Compound & Space group & experimental value & Theory & Remark & Heat of formation [eV atom⁻¹] \\
\hline
Cu$_{3}$In$_{2}$ & P-3m1 & - & LDA & doubtful: it includes the strain energy of another functional's geometry & 0.03 \\
Cu$_{3}$Ni$_{5}$Sn$_{4}$Zr$_{4}$ & P-43m & - & PET-OMat-S (machine-learned potential) & - & -0.41 \\
Nb$_{3}$O$_{6}$W & R3 & - & HSE06 & doubtful: it includes the strain energy of another functional's geometry & -2.02 \\
AlGaO$_{7}$Zn$_{4}$ & P6$_{3}$/mmc & - & WC & doubtful: it includes the strain energy of another functional's geometry & -1.84 \\
AgCu$_{4}$In$_{3}$ & P3m1 & - & MACE-MPA-0 (machine-learned potential) & - & 0.21 \\
MgPtGa & I4mm & - & revTPSS & - & -0.62 \\
ordered Hf$_{0.5}$Zr$_{0.5}$Ni$_{4}$As$_{2}$ & Cmmm & - & MACE-MPA-0 (machine-learned potential) & - & -0.53 \\
Ba$_{2}$GeMg$_{6}$Si$_{2}$ & Cm & - & PBEsol & - & -0.29 \\
Ca$_{2}$HgPt$_{2}$ & Immm & - & r2SCAN & - & -0.88 \\
Ga$_{2}$S$_{2}$Se$_{3}$Zn$_{2}$ & P-3m1 & - & SCAN+rVV10 & - & -0.67 \\
Ge$_{4}$Ni$_{3}$ & R-3m & - & SevenNet-l3i5 (machine-learned potential) & - & -0.23 \\
SrRuTeO6 & P-31m & - & PBEsol & - & -1.53 \\
AcBi$_{2}$Li$_{2}$Na & P-3m1 & - & HSE06 & - & -0.86 \\
strontium nitride & P-3m1 & Sr3N2 (phase not stated): formation enthalpy -92 kcal/mol (298 K) & RPA@r2SCAN & - & -0.54 \\
ordered Ga$_{0.25}$Sc$_{0.25}$Al$_{0.5}$N & I-4m2 & - & SCAN & doubtful: it includes the strain energy of another functional's geometry & -1.22 \\
NdO$_{6}$RuSr$_{2}$ & Fm-3m & - & SOGGA11 & doubtful & -1.95 \\
AgAl$_{4}$Cu & C2/m & - & PET-OMat-S (machine-learned potential) & - & -0.02 \\
AgSSb & Pnma & - & SevenNet-l3i5 (machine-learned potential) & - & -0.13 \\
Ti2GaSi & P63/mmc & - & MS-PBEl & doubtful: it includes the strain energy of another functional's geometry & -0.28 \\
Cd$_{3}$O$_{8}$Si$_{2}$Sn & C2/m & - & BEEF-vdW & doubtful: it includes the strain energy of another functional's geometry & -1.76 \\
CoRu$_{7}$ & Fm-3m & - & r2SCAN & - & 0.19 \\
Hg2Ge2PAs3 & C2 & - & SevenNet-l3i5 (machine-learned potential) & - & 0.04 \\
CN$_{2}$Si & Pmn2$_{1}$ & - & rev-vdW-DF2 & - & -0.10 \\
C$_{4}$Hf$_{5}$N & R-3m & - & HSE06 & - & -1.25 \\